DFT results

ZrTi3NbN5 (I4mm), S substituting for N (next to 1 Nb and 5 Ti), 20% S
functional: LDA (VWN)
density of states within about 0.4 eV of the Fermi level: 0.423 states/eV per atom

tungsten molybdenum telluride (WMoTe4) (Pmn21), 2D sheet, 2 layers
functional: DFT-PBE
work function: 4.4 eV

AlB3N2P2 (P21/m)
functional: PBE+D3(BJ)
electron effective mass: 0.56 electron masses

magnesium zinc tin oxide (MgZnSn2O6) (R3), neutral V_{O} defect (site 1 of 2), 40-atom cell
functional: PBE+D3
computed widest gap near the Fermi level: 1.613 eV
computed gap between filled and empty levels: 1.613 eV

Lu4IrCuZn2 (R-3m), (10-10) surface, 4.1 Å film
functional: DFT-r2SCAN
mean distance to the nearest neighbour: 2.726 Å
distance between the film's outermost nuclei: 3.578 Å
shortest distance between two atoms: 2.598 Å

SnGe2O6 (C2)
functional: rigid-ion Morse (force field)
shear modulus (Hill average): 11.96 GPa
Young's modulus (Hill average): 32.62 GPa
highest zone-centre vibration of the computed cell: 1007 cm⁻¹
Poisson's ratio (Hill average): 0.363
longitudinal speed of sound in a polycrystal: 4.375 km/s
transverse speed of sound in a polycrystal: 2.026 km/s

karrooite (magnesium dititanate) (Cmcm), (001)-oriented surface, 5.0 Å film
functional: rigid-ion Morse (force field)
surface energy: 1.4 J/m²

Al2PAs (R3m), (11-20)-oriented surface, 5.9 Å film
functional: DFT-PBEsol
surface energy: 0.9 J/m²